| crystal | space group | functional | total magnetic moment per atom [μ_B/atom] |
|---|---|---|---|
| MnFeO2(OH) | Pnnm | r2SCAN+U+rVV10 | 0.0 |
| monoclinic cobalt aluminum sulfide (CoAl2S4) | P2_1/m, No. 11 | r2SCAN+rVV10 | 0.0 |
| tetragonal intermetallic MnPdGa | I4mm, No. 107 | r2SCAN meta-GGA | 1.4 |
| orthorhombic manganese iron vanadium fluoride (Mn3FeV2F12) | Cmm2, No. 35 | r2SCAN+U | 0.1 |